Calculated properties

Crystal, Symmetry, Case, Functional, Remark, Result, experiment
LaMo2SiGeC, P4mm, -, PET-OMat-S (machine-learned potential), -, bulk modulus 152 GPa, -
bcc Fe, Im-3m, spins parallel, WC, -, density of states within about 0.4 eV of the Fermi level 0.945 states/eV per atom; spin polarisation near the Fermi level 35.85 %; largest spin moment on one atom 2.131 μB, "Fe (Im-3m): ordered moment = 2.18 μB (for Fe, net of 3d and 4s parts, neutron diffraction)"
Ba2IrCuO6, I4/m, -, MACE-MPA-0 (machine-learned potential), without LO-TO splitting, highest zone-center phonon frequency 577 cm-1, -
ordered Ga0.125Al0.875P0.25As0.75, Pm, +2% biaxial strain in the (100) plane, LDA, -, hole mass (harmonic mean over directions) 0.231 m_e, -